crystal & space group & system & functional & remark & result \\
\hline
3C-SiC & - & Au substituting for Si, 3C polytype, charge +1, spin 1, about C1 symmetry, nucleus: C with 4 Si at 1.88 to 1.89 Å, 6.38 Å from the atom with the most spin & r2SCAN on HSE06 geometries & the ground state is unsure; in a test radical the isotropic part was over 25% off the all-electron value & isotropic ¹³C hyperfine coupling a 7.38 MHz; axial ¹³C hyperfine coupling b (A∥ = a + 2b) 1.74 MHz \\
Si$_{0.5}$Ge$_{0.5}$(100) with OH bonded to each dimer's Si and H bonded to its Ge, alternating from side to side along the dimer row & - & band of the Si-O stretch of OH bonded to Si (mixed with the bend of OH bonded to Si; motion of the slab's own bonds; the lower in wavenumber of 2 such; 3 modes per cell) at the reacting site before the step O-H* + MoO2Cl2 → O-MoO2Cl* + HCl, simulation cell of 1.2 nm² & rev-vdW-DF2 & one random arrangement of the alloy & mean length of the stretching bonds 1.677 Å \\
water attack on Si(OH)$_{3}$-F with Si–F bond rupture in aqueous media & - & associative reaction in pure water with 4 more waters included explicitly & LC-ωPBE-D3(BJ)/SMD//B3LYP-D4 & this method missed its lab check; in ωB97M-V/SMD it lies below a neighboring minimum, so is no barrier from that side & Gibbs energy of the second transition state relative to the separated reactants (H transfer, 25 °C) 38.4 kJ/mol \\
Ga-Zn-O in the amorphous phase (Ga:Zn at. ratio 1:1) & - & O atom (bonded to 1 Ga and 2 Zn; 3.62 Å from the defect) at interstitial H (charge -1; as a hydroxyl; nearest metals Zn at 2.4 Å, Zn at 2.5 Å, Ga at 2.6 Å, Ga at 2.8 Å and Zn at 3.0 Å) & r2SCAN & such values missed their lab check; a learned potential made the glass; metals trap two of the electrons; includes a lasting rearrangement of the glass; the sign means little, as η is near 1 & quadrupole coupling C_Q of ¹⁷O 4.82 MHz; field-gradient asymmetry η 0.92 \\
Ga3AlP4 & P-43m & Bi on Ga's site, an ordered alloy & HSE06 & - & distance from the Bi atom to its nearest neighbour, P (charge +2) 2.55 Å; displacement of the Bi atom from the lattice site (charge +2) 0.00 Å; distance from the Bi atom to its nearest neighbour, P (charge +1) 2.63 Å; displacement of the Bi atom from the lattice site (charge +1) 0.01 Å; distance from the Bi atom to its nearest neighbour, P (charge 0) 2.69 Å; displacement of the Bi atom from the lattice site (charge 0) 0.01 Å \\
W & Pm-3n & Ga migration by the vacancy mechanism, on W's site, paired with a vacancy of W & RPBE on r2SCAN geometries & the same calculation in r2SCAN missed its lab check on differences between solutes & activation energy of diffusion with equilibrium vacancies 5.99 eV; activation energy of diffusion at a fixed vacancy concentration 2.52 eV \\
an extra Ag atom in amorphous La2Si2O7 & - & charge -1, Fermi level at mid-gap, mean over cells' lowest sites & HSE06 on r2SCAN geometries & not checked against measurements; a learned potential made the glass & solution energy (against a free Ag atom) 1.03 eV \\
amorphous InGaZnO_x (In/Ga/Zn molar ratio 4/2/3) & - & In atom (bonded to 6 O; 3.69 Å from the defect) at an O vacancy with one H 3.7 Å away (charge -1; as H on metal; the missing O was bonded to 1 In, 1 Ga and 2 Zn; the metals nearest to the vacant site are Zn at 1.6 Å, In at 2.0 Å, In at 2.2 Å, Zn at 2.3 Å and Ga at 3.0 Å) & HSE06 on r2SCAN geometries & such values missed their lab check, which had only other elements; a learned potential made the glass; it may ionize in a larger cell; metals trap two of the electrons, and in HSE06 such forms are almost never as stable as charge +1; the sign means little, as η is near 1 & quadrupole coupling C_Q of ¹¹⁵In 108 MHz \\
a-SiO$_{2}$ surface at a coverage of 4.1 OH/nm² & - & band of the Mo-Cl stretch of Cl bonded to Mo (one mode per cell) at the reacting site after the step O-H* + O-MoCl4* → (O)2MoCl3* + HCl (earlier: MoCl5 binds at O-H and loses Cl as HCl), simulation cell of 1.5 nm² & rev-vdW-DF2 & such values missed their lab check in r2SCAN+rVV10; one small patch, and a learned potential made the glass; another conformer than in r2SCAN+rVV10; the product may have lower forms; less sure, as it couples to atoms that were held & harmonic wavenumber 384 cm-1 \\
otherwise H-covered Si(111) & - & band of the Si-H stretch of SiH3 bonded to Si (one mode per cell) at the reacting site after the step Si2H6(g) → Si2H5* + H* (at two neighbouring top atoms (bare Si and bare Si)), 1.2 nm² cell & r2SCAN+rVV10 & the product may have lower forms & harmonic wavenumber 2216 cm-1; anharmonic wavenumber (Morse estimate) 2140 cm-1; harmonic wavenumber with D in place of H 1598 cm-1 \\
AlOF in the amorphous phase & - & ligand transfer F* + Si(CH3)3(NMe2) → NMe2* + SiF(CH3)3, which hands NMe2 to a top Al atom (originally bonded to 4 F and 2 O), cell area 1.39 nm² & HSE06-D3(BJ)//r2SCAN+rVV10 & not checked against measurements; one site of one small amorphous model; the starting site has a lower form & adsorption energy before reaction (negative if bound) -0.82 eV; reaction energy (from the separated reactants to the separated products) -0.39 eV; reaction energy (from the separated reactants to the adsorbed products, before desorption) -1.59 eV; desorption energy of the gaseous product 1.20 eV \\
SiO$_{2}$/GaN system (polar GaN orientations) & - & O atom (bonded to 2 Si at 1.59 to 1.60 Å with an angle of 154°; 4.3 Å from the defect's centre; 1.4 Å into the amorphous SiO2 from the interface at the N face (000-1) of GaN) at an O vacancy (charge 0; 1.3 Å into the amorphous SiO2 from the interface at the N face (000-1) of GaN) in a stack & PBEsol ΔSCF on HSE06 geometries & atoms' shifts narrowly missed their lab check; one small model of the interface & core-level O 1s binding-energy shift (relative to the same atom without the defect) 0.02 eV; initial-state part of the O 1s shift (relative to the same atom without the defect) 0.02 eV; final-state (screening) part of the O 1s shift (relative to the same atom without the defect) 0.00 eV \\
bixbyite In2O3 & Ia-3 & Te on O's site, charge +1, spin 1/2, about C1 symmetry, nucleus: In with 5 O at 2.08 to 2.28 Å and 1 Te at 3.06 Å, 3.06 Å from the atom with the most spin & r2SCAN on HSE06 geometries & this charge is never the stable one & quadrupole coupling eQVzz/h of ¹¹⁵In 166 MHz; net spin on the atom (in its Voronoi cell) 0.082 electrons \\
zinc-blende AlAs & F-43m & Te on As's site, in its lowest form at each charge & DD-r2SCAN & not checked against measurements & isotropic principal value of the elastic dipole (positive if it expands the crystal) (charge +1, Fermi level at the valence band top) 5.5 eV \\
HfSi$_{2}$ (hafnium silicide) & Cmcm, No. 63 & free-standing (001) nanofilm (thickness 0.55 nm), 3-monolayer film, J ∥ [100], 300 K & RPBE on rescaled r2SCAN geometries & not checked against measurements & ballistic conductance per width (Fermi level shifted by -0.2 eV) 4.69 G₀/nm; ballistic conductance per width (Fermi level shifted by -0.1 eV) 4.95 G₀/nm; ballistic conductance per width (Fermi level shifted by +0.1 eV) 5.73 G₀/nm; ballistic conductance per width (Fermi level shifted by +0.2 eV) 5.48 G₀/nm \\
NiSi (nickel silicide) & Pnma, No. 62 & migration of the P interstitial, P on the Si site with that atom kicked out in the ground state, along the fastest diffusion direction, [010] & r2SCAN+rVV10 + harmonic transition-state theory on rescaled r2SCAN geometries and vibrations & not checked against measurements; the lowest interstitial has a host atom off its site, which may take a high barrier to reach; in the undisturbed crystal it would dissolve less, bind to vacancies much more strongly and perhaps move faster; one saddle of the network is mostly a move of host atoms, with an assumed prefactor; most of the impurity would be trapped at vacancies, so a measured diffusivity would be lower; reaching this path from the most stable site may cost more & log10 of the diffusivity in m²/s (100 °C) -29.2; log10 of the diffusivity in m²/s (400 °C) -19.4; log10 of the diffusivity in m²/s (800 °C) -14.9; activation energy of diffusion (Arrhenius slope at 400 °C) 1.62 eV; log10 of the diffusion prefactor D0 in m²/s (400 °C) -7.3 \\